Sr4Pd2Au [R3m], R3m order with 75% unlike pairs; DFT (LDA); density of states N(E) averaged over approximately E<sub>F</sub> ± 0.4 eV 0.554 states/eV per atom
Pd<sub>8</sub>SbP<sub>2</sub> [C2/m, No. 12], -0.75% biaxial strain in the (100) plane; DFT (LDA); density of states N(E) averaged over approximately E<sub>F</sub> ± 0.4 eV 0.388 states/eV per atom